Task: estimate the RPBE//r²SCAN+rVV10 result for the reaction SiF4(g) → SiF3* + F* (dissociative adsorption) at two bonded surface atoms (bare Ge and bare Ge) on otherwise H-covered Ge(110) (1.36 nm² cell) (remark: not checked against measurements).
Answer: adsorption energy of the reactant before it reacts (negative values mean binding) 0.19 eV and energy of the product relative to the separated reactants 0.17 eV

Q: What does HSE06 on r²SCAN geometries give for an O atom (bonded to 4 In at 2.17 to 2.53 Å) in amorphous indium gallium oxide with an atomic In:Ga ratio of 3:1 (pristine, quenched model 6) (remark: such values missed their lab check; a learned potential made the glass)?
A: The ¹⁷O quadrupolar coupling constant C_Q is 3.53 MHz.

Q: What does r²SCAN+rVV10//rev-vdW-DF2 give for the surface reaction MoO(OH)Br2* → MoOBr2* + OH* on tetragonal MoSi2(110) (Mo/Si termination) (remark: the same calculation in rev-vdW-DF2 missed its lab check)?
A: The activation energy from the adsorbed reactant is 0.67 eV.

Q: What does HSE06 on r²SCAN geometries give for an In atom (bonded to 6 O at 2.08 to 2.44 Å) in a-InGaZnO (In:Ga:Zn = 1:4:1) (pristine, quenched model 7) (remark: such values missed their lab check, which had only other elements; a learned potential made the glass; the sign means little, as η is near 1)?
A: The ¹¹⁵In C_Q is -285 MHz.

Task: estimate the PBEsol on HSE06 geometries result for a P–N defect pair (P_Si–N_O) in zircon-type HfSiO4 (charge +1, spin 1/2, about Cs symmetry, nucleus: O with 1 Si at 1.63 Å and 2 Hf at 2.11 to 2.31 Å, 2.8 Å from the atom with the most spin, mean of 2 alike).
Answer: isotropic hyperfine parameter a for ¹⁷O -5.96 MHz, A_dip(¹⁷O) (A∥ = A_iso + 2A_dip) -5.63 MHz and ∫(ρ↑ − ρ↓) dV over the atom's Voronoi cell 0.034 electrons

Q: What does HISS give for an N dangling bond plus added H (two Si back-bonds) near the Si3N4/GaN polar-face interfaces (GaN(0001)/a-Si3N4, Ga face, interface 1, distance 3.3 Å into a-Si3N4) (remark: one site in one model; the defect moves or rebonds away from this site; a lower structure may be missing; not checked against measurements)?
A: The H removal energy referenced to the free atom at EF = (Ec + Ev)/2 of GaN (positive if bound) is 3.88 eV and the Eb vs. free H atom (EF = Ec of GaN, > 0 if bound) is 1.85 eV.

Task: estimate the HSE06 on r²SCAN+rVV10 geometries result for h-BN-like ZnO with 8.33% Cd substitution on the cation sublattice, layers constrained to be planar (on a wurtzite-phase (0001) template at -2% epitaxial strain, single quasirandom Zn44Cd4O48 supercell) (remark: not checked against measurements).
Answer: E_VBM − E_VBM(wurtzite film), aligned at the anions 0.03 eV and CBM relative to the wurtzite film's CBM (anion-aligned) 0.04 eV

Q: What does RPBE//r²SCAN+rVV10 give for the reaction Cl* + SiH3* → SiH3Cl (ligand's removal by a reducing agent's fragment; following SiH3Cl → SiH3* + Cl*; the grafted Si is bonded to four Ta of the surface) on bare Ta(110) facet (A = 1.23 nm² per surface cell) (remark: not checked against measurements; no saddle was found)?
A: The forward activation energy is 2.73 eV.

Task: estimate the r²SCAN+rVV10 result for the etch step *GaF + HF(g) → *GaF-F + H (on 1 O), where F is shared with In (HF splitting its H-F bond; once the site has reacted with 1 HF) on adsorbate-free amorphous InGaZnO4 (at a site with one Ga that starts bonded to O at 1.87, O at 1.89, O at 1.90, O at 1.94 and F at 2.20 Å, 1.16 nm² cell) (remark: one patch of a glass that a learned potential made; the reference surface relaxed to a lower form; the saddle covers only a later part of the step).
Answer: zero-point correction to the activation barrier (from the start of the path) 0.01 eV and ZPE(TS) − ZPE(separated reactants) 0.10 eV

Q: What does rev-vdW-DF2 give for the band of the bend of GeH bonded to Ge and two Si (2 modes per cell) at the reacting site before the step Br* + H* → HBr(g) (at two bonded surface atoms (Ge-Br and Ge-H)) on otherwise H-covered Si(110) (1.3 nm² cell) (remark: not checked against measurements)?
A: The IIR per cell (E ⊥ surface) is 1.1 km/mol.

Q: What does DD-r²SCAN give for Na on Mg's site next to Ti on Mg's site in MgO (space group Fm-3m) (in its lowest form at each charge) (remark: not checked against measurements)?
A: The relaxation volume in charge state +1 with the Fermi level at the valence band maximum is 5.3 Å3, the relaxation volume for q = +1, EF at the CBM is 15.6 Å3, the minimum dE_f/dε over defect orientations for biaxial tensile strain in the (001) plane, q = +1, EF at the VBM is -88 meV/%, the largest (most positive) strain derivative of the formation energy among defect orientations, (001) biaxial tension, charge state +1, Fermi level at the valence band maximum is -74 meV/%, the strain derivative of the defect formation energy for uniaxial stress along [110] (tensile strain positive), charge state +1, EF at the VBM, minimum over defect orientations is -46 meV/% and the maximum strain derivative of the defect formation energy over orientations, uniaxial tension along [110], charge state +1, Fermi level at the VBM is -23 meV/%.

Q: What does r²SCAN give for wurtzite Zn0.67Mg0.33O with 2.08% of the anions replaced by S (σ = 0, Zn32Mg16O47S SQS (one configuration), lowest path found for P reversal of 48 f.u., no constraint on the path) (remark: not checked against measurements; its saddle is one of uniform reversal)?
A: The polarization reversal barrier is 70.4 meV per formula unit.

Task: estimate the r²SCAN result for aluminum- and phosphorus-codoped HfO2, space group Pbcn (No. 60), cation-site fractions 9.38% Al and 9.38% P (0 GPa, Hf26Al3P3O64 quasirandom supercell, single configuration) (remark: not checked against measurements).
Answer: energy relative to the monoclinic phase 117.7 meV per formula unit

Q: What does ωB97X-D3(BJ) give for the gas-phase ligand-exchange reaction ReCl5 + SiH3N(CH3)2 → Re(N(CH3)2)Cl4 + SiH3Cl?
A: The first reactant's reacting Re–Cl bond length is 2.29 Å, the Mayer bond order of the reacting Re-Cl bond in the first reactant is 1.04, the Hirshfeld partial charge on the Re atom of the first reactant is 0.46 e, the Si–N interatomic distance for the bond undergoing reaction in the second reactant is 1.72 Å, the Mayer bond order of the second reactant's reacting silicon–nitrogen bond is 1.11 and the silicon partial charge in reactant 2 (Hirshfeld scheme) is 0.34 e.

Q: What does RPBE on r²SCAN geometries give for a Sn-on-W substitution (Sn_W) in WN (space group Pm-3m) (remark: not checked against measurements)?
A: The defect formation energy of dissolved Sn, chemical potentials fixed by bulk Sn and bulk W is 4.15 eV.

Task: estimate the HSE06 result for a H–Hf defect pair (H_i–Hf_Al) in 2H-AlN (charge +1, spin 1/2, about Cs symmetry, nucleus: Al with 4 N at 1.88 to 1.90 Å, 3.63 Å from the atom with the most spin) (remark: this charge is never the stable one; the isotropic part lacks core polarization).
Answer: a_iso(²⁷Al) 7.94 MHz and b(²⁷Al) = (A∥ − A_iso)/2 0.81 MHz

Q: What does RPBE on rescaled r²SCAN geometries give for a free-standing (111) nanofilm (thickness 0.39 nm) of TaC (space group Fm-3m) (3 atomic planes thick, tantalum outermost on each side) (remark: not checked against measurements)?
A: The excess energy with respect to bulk at 0 K with metallic tantalum as the reference for surplus atoms is 0.719 eV/atom and the surface energy per nominal area at 0 K (excess atoms referenced to Ta metal) is 1.97 J/m2.

Task: estimate the RPBE ΔSCF on r²SCAN+rVV10 geometries result for an O atom (in OH; bonded to H, and to 3 Ti of the surface) of the adsorbed product of the step H2O → OH* + H* (H2O dissociates at a bond to H) on bare (0001)-oriented titanium surface (θ = 0.84 nm⁻²) (remark: its lab check passed, but had no case like this; the product may have lower forms).
Answer: O 1s binding energy (referenced to the Fermi level, calibrated to one measured line) 532.71 eV

Task: estimate the LDA result for rs-GaN with 8.33 cation% Be and 8.33 cation% Hf (0 GPa, Ga40Be4Hf4N48 quasirandom supercell, single configuration) (remark: not checked against measurements).
Answer: lattice parameter a 4.216 Å

Task: estimate the PBEsol ΔSCF on r²SCAN+rVV10 geometries result for a Cl atom (bonded to 2 Zn of the surface; Cl-surface Zn 2.25 to 2.47 Å) of the adsorbed product of the step TiCl3* → TiCl2* + Cl* (earlier: TiCl4 dissociates at its bond to Cl) on ZnO(10-10) (wurtzite, clean surface) (θ = 0.75 nm⁻²) (remark: not checked against measurements; the product may have lower forms).
Answer: ΔBE(Cl 2p3/2) vs. Cl bonded to Ti in TiCl4(g) -1.52 eV

Task: estimate the RPBE on rescaled r²SCAN geometries result for a free-standing 1.24 nm thick (100) film of Nb3Al (space group Pm-3n) (9 atomic layers, both faces Al/Nb-terminated, 300 K, current along the less conductive in-plane <100> axis) (remark: not checked against measurements; functionals differ widely on its moments).
Answer: conductance per unit width in the ballistic limit 8.00 G₀/nm, area-specific ballistic conductance G_bal/A 0.498 ×10¹⁵ S/m², ratio of ballistic conductance per cross-sectional area to that of the bulk 0.518 and bulk-normalized conductivity (CRTA, same τ as bulk) 0.399

Task: estimate the r²SCAN+rVV10//rev-vdW-DF2 result for the reaction Al(CH3)F* → AlF* + CH3* on Al-terminated NiAl(100) (remark: the same calculation in rev-vdW-DF2 missed its lab check).
Answer: activation energy from the adsorbed reactant 0.66 eV

Q: What does r²SCAN+rVV10 give for the reaction Cl* + H* → HCl(g) (recombinative desorption) at two bonded surface atoms (Ga-Cl and N-H) on otherwise unpassivated GaN(11-20) surface (A = 1.14 nm² per surface cell) (remark: other bonds change too; the saddle covers only part of the step)?
A: The transition-state interatomic distance of the Cl–H bond made in the reaction is 1.31 Å, the transition-state interatomic distance of the N–H bond broken in the reaction is 2.22 Å, the transition-state interatomic distance of the Ga–Cl bond broken in the reaction is 2.63 Å and the lower-bound estimate of the transition structure's imaginary frequency is 47 cm⁻¹.

Task: estimate the HSE06 result for an O vacancy with added 2 H near the interface of SiO2 on Si0.5Ge0.5(001) strained to Si (0.3 Å into the Si0.5Ge0.5 from interface 1) (remark: one site in one model; not checked against measurements).
Answer: binding energy (positive if bound) relative to 2 separate atoms of interstitial H 8.4 Å into the Si0.5Ge0.5 (Fermi level at the VBM of Si0.5Ge0.5) 3.11 eV, binding energy (positive if bound) relative to 2 separate atoms of interstitial H 8.4 Å into the Si0.5Ge0.5 (Fermi level at mid-gap of Si0.5Ge0.5) 3.31 eV and binding energy (positive if bound) relative to 2 separate atoms of interstitial H 8.4 Å into the Si0.5Ge0.5 (Fermi level at the CBM of Si0.5Ge0.5) 2.57 eV

Task: estimate the r²SCAN with half a core hole result for an O atom (neighbours Ga at 1.86 Å (which has 4 O), Zn at 2.00 Å (4 O), Zn at 2.04 Å (5 O), Zn at 2.09 Å (5 O)) in a-InGaZnO (In:Ga:Zn = 1:1:2) (pristine structure from quench run 6, 1 eV line broadening, absolute energy scale set by the measured peak of ZnO) (remark: such values missed their lab check; a learned potential made the glass).
Answer: X-ray absorption onset E_onset at the O K edge (0.25 Mb criterion) 532.53 eV, centroid energy of the O K-edge absorption spectrum between 528 and 548 eV 539.11 eV and energy position E_max of the only O K-edge XAS maximum 538.2 eV

Q: What does HSE06 give for a Co-on-Al substitution (Co_Al) in sapphire (Al2O3) (charge +1, spin 1/2, about C3 symmetry, nucleus: O with 4 Al at 1.84 to 1.98 Å, 3.52 Å from the atom with the most spin, mean of 3 alike)?
A: The smallest-magnitude principal value of the ¹⁷O hyperfine tensor is -0.11 MHz, the intermediate-magnitude principal value of the ¹⁷O hyperfine tensor is -0.18 MHz, the principal component of A(¹⁷O) with the largest absolute value is -1.49 MHz and the core-polarisation term of the isotropic ¹⁷O HFCC is 0.18 MHz.

Task: estimate the HISS + transition-state theory with r²SCAN prefactors result for an O vacancy in amorphous In-Ga-Zn oxide (In:Ga:Zn = 2:3:1) (174-atom sample no. 8) (remark: a learned potential made the glass; not checked against measurements; corrected for the glass's own relaxation).
Answer: common logarithm of the defect's diffusion coefficient in cm² s⁻¹, charge state +2, 100 °C -21.6, common logarithm of the defect's diffusion coefficient in cm² s⁻¹, charge state +2, 200 °C -17.0, common logarithm of the defect's diffusion coefficient in cm² s⁻¹, charge state +2, 300 °C -14.0 and common logarithm of the defect's diffusion coefficient in cm² s⁻¹, charge state +2, 400 °C -12.0

Task: estimate the DD-r²SCAN result for a N–Mg defect pair (N_O–Mg_In) in c-In2O3 (lowest-energy structure taken separately for each charge) (remark: the supercell may bias an open shell's anisotropy; not checked against measurements).
Answer: P_min (q = +1, EF at VBM), lowest principal value of the elastic dipole tensor Pij (P > 0 for expansion) -5.2 eV, intermediate principal value of the elastic dipole tensor (positive = expansive) for charge state +1, Fermi level at the VBM 1.1 eV and elastic dipole tensor, max. principal value (q = +1, EF at VBM, > 0 for expansion) 2.8 eV

Task: estimate the ωB97M-V//ωB97X-D3(BJ) result for the gas-phase dissociative ionization e⁻ + YCp2(SH) → YCp2 + SH⁺ + 2 e⁻ (remark: not checked against measurements).
Answer: reaction threshold energy from thermochemistry at 0 K 14.72 eV

Task: estimate the HSE06 result for a Cl–C defect pair (Cl_O–C_O) in monoclinic ZrO2 (space group P2_1/c) (charge -2, spin 1/2, on the O site with 4 Zr at a mean 2.21 Å and the O site with 3 Zr at a mean 2.09 Å, about C1 symmetry, nucleus: Zr with 7 O at 2.02 to 2.31 Å, 3.27 Å from the atom with the most spin) (remark: hardly checked against measurements for such a metal; much of the isotropic part may be the PAW potential's error; the isotropic part is numerically unsure by about 3 MHz; the orbital term is left out, and may be large; the isotropic part lacks core polarization).
Answer: A(⁹¹Zr) principal value (smallest in magnitude) 3.23 MHz, intermediate-magnitude principal value of the ⁹¹Zr hyperfine tensor 4.63 MHz and ⁹¹Zr principal hyperfine coupling constant of largest magnitude 5.65 MHz

Q: What does HSE06-D3(BJ)//r²SCAN+rVV10 give for the reaction Ca* + 2 F* + C2H6(g) → Ca vacancy + CaF(C2H5)(g) + HF(g) at a top Ca atom (originally bonded to 7 F) on CaF2 surface with (111) orientation (surface area of 1.52 nm² per cell) (remark: r2SCAN+rVV10 missed its lab check on which materials etch)?
A: The overall reaction energy per removed atom is 9.27 eV.

Task: estimate the rev-vdW-DF2 result for an ordered monolayer of the carboxylic acid C13H26O2 (R-COOH → RCOO* + ½ H2, R = dodecyl) on bare (111)-oriented iridium surface (grafting density 4.49 molecules/nm², 2 per simulation cell) (remark: not checked against measurements; a thicker slab probably binds a little more strongly).
Answer: average reaction energy per adsorbate (uncoated surface and gas as reference, negative = favourable) -1.76 eV and reaction energy per unit area relative to the uncoated surface and gas-phase molecules (negative = favorable) -7.9 eV/nm²